First-principles data

| Formula | Case | Functional | Remark | ΔE_rxn for the ligand-uptake step [eV] |
|---|---|---|---|---|
| fluorine-terminated m-ZrO₂(1̄11) with a F surface density of 18.0 nm⁻² | reaction ZrBr3* + F* + SiBr4(g) → ZrBr4* + SiFBr3(g) at a top Zr atom (originally bonded to 6 F; already out on the surface, 6.4 Å from its lattice site), rebuilt surface structure, A_cell = 1.33 nm² | rev-vdW-DF2//r²SCAN+rVV10 | not checked against measurements; a state may be metastable; the surface has many rebuilt forms, and lower ones may exist; the surface is metastable, as it has a lower form | 0.01 |